Computed values

m-hafnium oxide, substitutional Ba impurity at the Hf site adjacent to F in an interstitial position (Ba_Hf–F_i), charge 0, spin 1/2, about C1 symmetry, nucleus: Ba with 1 F at 2.40 Å and 7 O at 2.41 to 2.70 Å, part of the defect, 2.43 Å from the atom with the most spin; DD-PBE0 on HSE06 geometries (remark: a lower, rearranged state exists; the isotropic part lacks core polarization); isotropic ¹³⁷Ba hyperfine coupling a: 90.9 MHz; anisotropic ¹³⁷Ba hyperfine parameter b (A∥ = a + 2b): 53.5 MHz